First-principles data

Q: What does SevenNet-l3i5 (machine-learned potential) give for tetragonal PbO (remark: doubtful: it includes the strain energy of another functional's geometry)?
A: The energy relative to the Pbcm structure is -15.19 meV/atom.

Task: estimate the GGA-PBEsol result for hexagonal WO3 [P6/mmm] (remark: doubtful).
Answer: energy relative to the Pbcm structure 33.68 meV/atom

Q: What does PBEsol+D3(BJ) give for rhombohedral NaSH [R3m]?
A: The energy relative to the Pbcm structure is 0.940 meV/atom.